Calculated properties

[PBEsol on r2SCAN+rVV10 geometries] unsupported 8-cation-layer ZrO2 (112) slab cleaved from the tetragonal P42/nmc phase, indexed on a 3.6 × 3.6 × 5.2 Å cell, with 1 × (O replaced by 2 Cl) on each face per 37 Å² cell (remark: not checked against measurements; the bare film is only metastable; it may have no barrier to the lower form; only metastable): energy of the exchange reaction between the bare film and HCl, evolving H2O, per O replaced by 2 Cl (negative if exothermic) = -2.463 eV
[one-shot HSE06 on r2SCAN+rVV10 orbitals and geometries] slab model of the orthorhombic Pca21 Hf0.5Zr0.5O2 (100) surface (free-standing, 6 cation layers), polar axis c, Hf and Zr in alternate planes, with 2 HF taken up on each face per 26 Å² cell (remark: not checked against measurements; the bare film is only metastable): E_ads per HF on the clean slab (negative if exothermic) = -1.793 eV
[r2SCAN on r2SCAN+rVV10 geometries] slab model of the orthorhombic Pca21 HfO2 (101) surface (free-standing, 8 cation layers), polar axis c, with 2 H2O taken up on each face and 1 × (H⁺ taken off on the positive face and H⁺ added on the negative face) per 36 Å² cell (remark: not checked against measurements; the bare film is only metastable): ΔE_ads per cell for H2O on the clean film (negative for exothermic adsorption) = -8.503 eV